DFT results

crystal	symmetry	system	functional	remark	result	experiment
CoAlCl6	C2	-	HSE06	doubtful	mean electron effective mass 3.78 m_e	-
BaLaBi	I4/mmm	-	PBEsol	-	density of states within about 0.4 eV of the Fermi level 1.156 states/eV per atom	-
orthorhombic MnCr2WO8 (100)	Cmmm, No. 65	d_slab = 9.5 Å	PET-OMat-S (machine-learned potential)	not the ground state	surface energy 1.1 J/m2	-
TaRh3	-	(0001)-cut slab, ~11 Å thick, outermost Rh replaced by Co	HSE06	-	work function 4.9 eV	-
monoclinic Ti3GeO8	P2, No. 3	neutral O self-interstitial, 24-atom supercell, referenced to the pure elements	r2SCAN+D3(BJ)-ATM	doubtful: it includes the strain energy of another functional's geometry	formation energy 2.4 eV	-
monoclinic Sc6Bi3Te2S	C2/m, No. 12	-	HSE06	-	formation energy -1.2 eV/atom	-
monoclinic SrSnO3	P2_1/m, No. 11	neutral H in an interstitial position, 30-atom supercell	HSE06	-	theoretical widest gap near the Fermi level 2.231 eV; theoretical gap between filled and empty levels 1.049 eV; net spin moment of the cell 1 μB; largest spin moment on one atom 0.191 μB	undoped SrSnO3 (Pnma): band gap 3.93 eV
hexagonal ScIr6Si4	P-6m2, No. 187	Bi-for-Si substitution (6-fold site), substitution level 1/12	vdW-DF-C09	-	density of states within about 0.4 eV of the Fermi level 0.376 states/eV per atom	-
trigonal In2AlAs3 (10-10)	P-3m1, No. 164	d_slab = 13.6 Å	HSE06	-	work function 4.5 eV	-
cubic Nb3Rh (110)	Fm-3m, No. 225	d_slab = 9.0 Å	BEEF-vdW	-	density of states within about 0.2 eV of the Fermi level 0.926 states/eV per atom	-
La2Au6Al	P-3m1	(11-20) surface, 9.4 Å film	r²SCAN	-	surface energy 0.9 J/m2	-
Ba3Pd2Ga2	Immm	-	HSE12	-	theoretical band gap 0.0 eV	-
KCeSe4	P4/nbm	(100) surface, 9.4 Å film	PBEsol	doubtful	density of states within about 0.2 eV of the Fermi level 1.397 states/eV per atom	-
3R-MoS2	-	As-for-Mo substitution, substitution level 1/16	r2SCAN+rVV10	doubtful: it includes the strain energy of another functional's geometry	substitution energy 5.6 eV	-
La2ScTiO6	P21/c	-	WC	-	net magnetic moment 0.1 μB/atom	-
tetragonal CuInSn (101)	P4_2/mmc, No. 131	d_slab = 10.9 Å	vdW-DF-cx	-	work function 4.1 eV	-